First-principles data

Task: estimate the r2SCAN meta-GGA result for an O atom (neighbours Ga at 1.90 Å (which has 4 O), Zn at 2.10 Å (4 O), In at 2.22 Å (5 O), In at 2.26 Å (6 O); 2.76 Å from the defect) at an O vacancy (charge +2; the missing O was bonded to 2 In, 1 Ga and 1 Zn; nearest metals Zn at 2.2 Å, In at 2.3 Å, In at 2.3 Å, Ga at 2.9 Å and Ga at 3.2 Å) in amorphous In-Ga-Zn-O (In:Ga:Zn = 1:3:2) (remark: such values missed their lab check; a learned potential made the glass).
Answer: NQCC C_Q for ¹⁷O 3.73 MHz and quadrupolar asymmetry 0.51

Task: estimate the LAK on r2SCAN geometries result for an O atom (bonded to 2 In and 2 Zn at 1.95 to 2.25 Å) in amorphous In-Ga-Zn-O (In:Ga:Zn = 1:1:2) (quenched structure 8, no defects) (remark: such values missed their lab check; a learned potential made the glass).
Answer: NQCC C_Q for ¹⁷O 2.11 MHz

Task: estimate the LAK on r2SCAN geometries result for an O atom (bonded to 3 In and 1 Zn; 2.57 Å from the defect) at an O vacancy with one H 3.7 Å away (charge -1; as H on metal; the missing O was bonded to 4 In; the metals nearest to the vacant site are Ga at 1.7 Å, In at 1.7 Å, In at 1.8 Å, In at 3.2 Å and Zn at 3.6 Å) in amorphous In-Ga-Zn-O (In:Ga:Zn = 4:1:1) (remark: such values missed their lab check; a learned potential made the glass; it may ionize in a larger cell; metals trap two of the electrons, and in HSE06 such forms are almost never as stable as charge +1).
Answer: NQCC C_Q for ¹⁷O 1.29 MHz

Q: What does LAK on r2SCAN geometries give for an O atom (bonded to 1 In, 2 Ga and 1 Zn at 1.88 to 2.18 Å) in amorphous In-Ga-Zn-O (In:Ga:Zn = 1:4:1) (quenched structure 8, no defects) (remark: such values missed their lab check; a learned potential made the glass)?
A: The NQCC C_Q for ¹⁷O is 1.51 MHz.

Task: estimate the LAK on r2SCAN geometries result for an O atom (bonded to 4 In; 3.53 Å from the defect) at an O vacancy holding one H (charge +1; as H on metal; the missing O was bonded to 2 In and 1 Ga; nearest metals Ga at 1.9 Å, In at 2.1 Å, In at 2.7 Å, In at 3.3 Å and In at 3.5 Å) in amorphous oxide of In and Ga in the atomic ratio 2:1 (remark: such values missed their lab check; a learned potential made the glass).
Answer: NQCC C_Q for ¹⁷O -1.68 MHz

Task: estimate the HSE06 on r2SCAN geometries result for an O atom (bonded to 3 Ga; 3.34 Å from the defect) at interstitial H (charge -1; as a hydroxyl; nearest metals Ga at 2.6 Å, Ga at 2.7 Å, In at 2.9 Å, Ga at 3.0 Å and Ga at 3.4 Å) in InGaZnO4 in the amorphous state (remark: such values missed their lab check; a learned potential made the glass; metals trap two of the electrons, and in HSE06 such forms are almost never as stable as charge +1; includes a lasting rearrangement of the glass).
Answer: NQCC C_Q for ¹⁷O 5.70 MHz

Q: What does r2SCAN with semicore states give for an O atom (bonded to 3 Zn at 1.81 to 1.94 Å) in amorphous In-Ga-Zn oxide (In:Ga:Zn = 2:1:3) (defect-free, quenched sample 5) (remark: such values missed their lab check; a learned potential made the glass)?
A: The NQCC C_Q for ¹⁷O is 4.85 MHz.

Q: What does LAK on r2SCAN geometries give for an O atom (bonded to 2 In and 1 Zn at 1.94 to 2.24 Å) in amorphous In-Ga-Zn-O (In:Ga:Zn = 5:1:6) (quenched structure 7, no defects) (remark: such values missed their lab check; a learned potential made the glass)?
A: The NQCC C_Q for ¹⁷O is 2.96 MHz.

Task: estimate the LAK on r2SCAN geometries result for an O atom (bonded to 2 In and 2 Zn at 1.97 to 2.12 Å) in amorphous In-Ga-Zn oxide (In:Ga:Zn = 1:3:6) (defect-free, quenched sample 6) (remark: such values missed their lab check; a learned potential made the glass).
Answer: NQCC C_Q for ¹⁷O -2.72 MHz

Q: What does LAK on r2SCAN geometries give for an O atom (bonded to 2 In and 1 Ga; 3.38 Å from the defect) at an O vacancy (charge 0; the missing O was bonded to 3 In; nearest metals In at 1.7 Å, In at 2.0 Å, In at 2.3 Å, Ga at 3.0 Å and Ga at 3.5 Å) in amorphous In-Ga-Zn-O (In:Ga:Zn = 3:2:1) (remark: such values missed their lab check; a learned potential made the glass)?
A: The NQCC C_Q for ¹⁷O is 5.12 MHz.

Q: What does HSE06 on r2SCAN geometries give for an O atom (bonded to 3 In; 2.80 Å from the defect) at an O vacancy holding two H (charge 0; as two H on metals; the missing O was bonded to 1 In and 2 Ga; nearest metals Ga at 2.0 Å, Ga at 2.2 Å, In at 2.7 Å, In at 3.4 Å and In at 3.6 Å) in amorphous In-Ga-Zn oxide (In:Ga:Zn = 3:1:1) (remark: such values missed their lab check; a learned potential made the glass)?
A: The NQCC C_Q for ¹⁷O is 4.67 MHz.

Task: estimate the HSE06 on r2SCAN geometries result for an O atom (bonded to 2 Ga and 1 Zn; 2.88 Å from the defect) at an O vacancy (charge +2; the missing O was bonded to 1 In and 2 Ga; nearest metals In at 1.9 Å, Ga at 2.5 Å, Ga at 2.6 Å, Ga at 3.0 Å and Ga at 3.3 Å) in amorphous In-Ga-Zn-O (In:Ga:Zn = 2:3:1) (remark: such values missed their lab check; a learned potential made the glass).
Answer: NQCC C_Q for ¹⁷O 5.19 MHz

Q: What does HSE06 on r2SCAN geometries give for an O atom (bonded to 2 Ga and 1 Zn; 3.54 Å from the defect) at interstitial H (charge -1; as a hydroxyl; nearest metals Ga at 2.3 Å, Ga at 2.4 Å, Ga at 2.6 Å, Zn at 2.7 Å and Ga at 3.1 Å) in amorphous oxide of Ga and Zn in the atomic ratio 5:1 (remark: such values missed their lab check; a learned potential made the glass; metals trap two of the electrons)?
A: The NQCC C_Q for ¹⁷O is 4.82 MHz.

Task: estimate the r2SCAN with semicore states result for an O atom (bonded to 1 Ga and 2 Zn at 1.82 to 1.92 Å) in amorphous Ga-Zn oxide (Ga:Zn = 1:2) (defect-free, quenched sample 4) (remark: such values missed their lab check; a learned potential made the glass).
Answer: NQCC C_Q for ¹⁷O 5.65 MHz

Task: estimate the HSE06 on r2SCAN geometries result for an O atom (bonded to 1 Ga and 3 Zn; 2.82 Å from the defect) at interstitial H (charge -1; as H on metal; nearest metals Zn at 1.6 Å, Zn at 2.0 Å, Zn at 3.2 Å, Ga at 3.2 Å and Zn at 3.5 Å) in amorphous oxide of Ga and Zn in the atomic ratio 1:1 (remark: such values missed their lab check; a learned potential made the glass; usually not the lowest form at this charge).
Answer: NQCC C_Q for ¹⁷O -4.11 MHz

Q: What does HSE06 on r2SCAN geometries give for an O atom (of a hydroxyl; neighbours Ga at 1.89 Å (which has 5 O), Ga at 1.99 Å (4 O); H at 0.987 Å; 0.99 Å from the defect) at interstitial H (charge -1; as a hydroxyl; nearest metals Ga at 2.4 Å, Ga at 2.5 Å, Ga at 2.7 Å, Ga at 2.7 Å and Ga at 2.8 Å) in Ga2O3 in the amorphous state (remark: such values missed their lab check; a learned potential made the glass; metals trap two of the electrons; the sign means little, as η is near 1)?
A: The NQCC C_Q for ¹⁷O is -5.14 MHz and the quadrupolar asymmetry is 0.93.